DFT results

VCr2S2Te4, sheet by DFT-PBEsol → electronic density of states near the Fermi level (within about 0.4 eV) 0.568 states/eV per atom, DOS spin polarization near E$_{F}$ 21.98 %, maximum local spin moment 1.068 μ_B
cubic Hg$_{4}$Pt (Im-3m) by DFT-PBE → electronic density of states near the Fermi level (within about 0.4 eV) 0.204 states/eV per atom
trigonal Si$_{2}$CGe (P3m1), neutral carbon antisite on the silicon site (3-fold site), 36-atom cell by r2SCAN+rVV10 → electronic density of states near the Fermi level (within about 0.4 eV) 0.211 states/eV per atom
trigonal Re$_{2}$W (P-3m1), neutral tungsten antisite on the rhenium site (next to 9 Re and 3 W), 24-atom cell by DFT-PBEsol → electronic density of states near the Fermi level (within about 0.4 eV) 0.845 states/eV per atom
monoclinic ordered PdPtGe$_{0.5}$Si$_{1.5}$ (Pm), neutral silicon self-interstitial, 32-atom cell by DFT-PBE → electronic density of states near the Fermi level (within about 0.4 eV) 0.289 states/eV per atom
cubic Ir$_{7}$Sc$_{4}$Si$_{6}$ (Im-3m), neutral interstitial helium, 34-atom cell by DFT (LDA) → electronic density of states near the Fermi level (within about 0.4 eV) 0.412 states/eV per atom
monoclinic NiAsSe$_{3}$ (C2/m) by LDA (VWN) → electronic density of states near the Fermi level (within about 0.4 eV) 0.585 states/eV per atom
breithauptite (NiSb) (P63/mmc), (11-20) surface, 5.9 Å film by DFT (LDA) → electronic density of states near the Fermi level (within about 0.4 eV) 0.693 states/eV per atom